Computed values

[r2SCAN+rVV10 with HSE06 band edges] Mo0.5W0.5S2 on PtS2: conduction band offset ΔE_c (positive if lower in PtS2) = 0.263 eV
[r2SCAN+rVV10] Ti-ended orthorhombic perovskite-type CaTiO3 (010) with a Cu3Au (111) overlayer (remark: this method failed a lab check: a work of adhesion's change between two substrates): W_sep = 1.00 J/m^2, work of adhesion (capped at twice the metal surface energy) = 1.00 J/m^2, equilibrium contact angle = 113 deg
[r2SCAN+rVV10] PbSe (110) deposited on Si3Ge (112) [diamond structure (110)]: W_sep = 1.25 J/m^2, minimum distance across the interface d_min = 2.32 Å, interfacial dipole = -0.70 eV
[r2SCAN+rVV10] Im-3m Cs(110) on Pna21 ZnGeN2(010) (remark: this method failed a lab check: work of separation): W_sep = 0.89 J/m^2
[DFT (r2SCAN)] interface between VP and GaN (0001): interfacial energy per unit area (γ_int) = 1.55 J/m^2
[r2SCAN with HSE06 band edges] interface between NbCr2 and O-terminated diamond (001) (remark: this method failed its lab check): electron injection barrier = 3.07 eV, hole injection barrier = 2.23 eV
[r2SCAN+rVV10] hexagonal Si3N4 (10-10) deposited on WC (10-11) (remark: this method missed its lab check): film's out-of-plane static permittivity = 7.76
[DFT (r2SCAN)] NiSi(212)/Si(001), F interstitial at the interface, at a coverage of 1.69 × 10¹⁴ atoms cm⁻² (remark: another sort of site lies lower; a lone dopant may differ; an idealized interface; this method failed its lab check): Schottky barrier height for electrons = 0.68 eV, Φ_Bp = 0.10 eV